* Mg₂RuGa₃ (R-3m), neutral Mg monovacancy, 24 atoms per supercell, pure elements as reference: SCAN+rVV10 defect formation energy 1.61 eV
* (10-10) Ta₂RuAl₃ surface (P6₃/mmc), film thickness 8.8 Å: r2SCAN E_surf 1.96 J/m^2
* InGa5P4As2 (C222), Se substituting for As, 1 in 4: HSE06 (remark: doubtful: it includes the strain energy of another functional's geometry) substitution energy E_sub 0.89 eV
* τ-MnAl (P4/mmm): HSE06 theoretical E_gap 0.00 eV
* CaCr₂O₆ (C2/m): HSE12 theoretical ε(lowest unoccupied) − ε(highest occupied) 2.889 eV, largest local spin magnetic moment μ_spin 1.194 μ_B
* HfTe₂Cl₂ (C2/m): PBEsol shortest nearest-neighbor distance 2.507 angstrom
* YSc₄Al₃N₈ (R3m), As-for-N substitution (site 7 of 8), x_As = 12.5%: HSE06 theoretical ε(lowest unoccupied) − ε(highest occupied) 0.000 eV
* (10-10) Y₄PdZn₂Al surface (R-3m), film thickness 7.2 Å: SOGGA E_vac − EF 3.21 eV
* Hf₄InTe₈ (R-3m), neutral Te self-interstitial, 52-atom supercell: r2SCAN density of states within about 0.4 eV of the Fermi energy 0.334 states/eV per atom
* Y₃Pt₂Cd₄ (C2/m): PBEsol cell volume per atom 22.2 Å^3/atom
* (110) MgAgSn surface (F-43m), film thickness 13.7 Å: LDA theoretical E_gap 0.00 eV
* Ba₂AuS₃ (C2/m): PBEsol a 6.529 angstrom, unit-cell edge length b 15.38 angstrom, c 4.243 angstrom
* Mo₂S₃Te (Pmc2₁): LDA (remark: doubtful: it includes the strain energy of another functional's geometry) heat of formation -0.88 eV per atom
* (11-20) SrAu₃ surface (R-3m), film thickness 4.7 Å: PBEsol E_surf 0.83 J/m^2
* ZrIrIn₅ (P4/mmm), neutral In monovacancy (11-fold site), 28-atom supercell: vdW-DF-C09 density of states within about 0.4 eV of the Fermi energy 0.407 states/eV per atom
* AgAuSn (F-43m), neutral Sn on the Ag site, 24-atom supercell: MS-B86bl density of states within about 0.4 eV of the Fermi energy 0.358 states/eV per atom